LaRhSi2 (P21/m)
functional: r2SCAN
density of states within about 0.2 eV of the Fermi level: 0.617 states/eV per atom